First-principles data

Calculations on a surface Zn atom (bonded to 3 O, and to Cl of the adsorbate; 1.3 Å below the adsorbate-free surface's top heavy atom) beside the adsorbed product of the step O-SnCl3* + H2O → O-SnCl2(OH)* + HCl (earlier: SnCl4 binds at O-H and loses Cl as HCl) on (0001)-oriented wurtzite-phase ZnO, surface-hydroxylated to 5.6 bridging OH groups/nm² (at a coverage of 0.92/nm²) with HSE06 ΔSCF on r2SCAN+rVV10 geometries (remark: its lab check passed, but had no case like this; the slab has an unscreened polarization field; the slab's own field lowers the top's lines by roughly 0.2 eV against the substrate's; the product may have lower forms) yield a binding energy offset of the zinc 2p3/2 photoemission peak from the substrate's own peak of 0.19 eV.